DFT results

Y4Pd15Sb (P4/mmm)
functional: r2SCAN
ΔEf: -0.78 eV atom⁻¹